Simulation summary

| Compound | System | Theory | Remark | Average net charge of the interlayer's oxygen atoms from Bader partitioning [e] | Shortest O–Al interatomic distance [Å] | Shortest O–Ir interatomic distance [Å] |
|---|---|---|---|---|---|---|
| CsCl-type IrAl(110)/15.8 O atoms per nm²/CsCl-type IrAl(110) junction | stacking from bottom to top, close-packed rows parallel | DFT-r2SCAN | an idealized interface; a lower structure may exist | -1.76 | 1.72 | 3.14 |